Computed values

Q: What does DFT-HSE06 give for interstitial H in amorphous InGaZnO4 of low density (5.24 g/cm³) (168-atom sample no. 1) (remark: a learned potential made the glass; not checked against measurements; the RPA puts such levels lower in energy)?
A: The E$_{CBM}$ − ε(+1/-1) for the lowest-energy site at each q (hydride only at q = -1) is -0.36 eV and the E$_c$ − E(+1/-1), lowest-energy site for each charge state is -0.01 eV.